## freestanding (100)-oriented rutile GeO2 (P42/mnm) film 2 cation layers thick, bare surfaces
r2SCAN+rVV10 results
remark: not checked against measurements; the film left that phase as it relaxed, and what it became depends on the search
surface excess stress per side of the slab, parallel to the 2.88 Å cell axis (negative if compressive): -2.99 N/m
surface excess stress per side of the slab, at right angles to the 2.88 Å cell axis (negative if compressive): -1.19 N/m
absolute off-diagonal in-plane component of the excess stress tensor per face, with one axis along the 2.88 Å cell edge: 0.00 N/m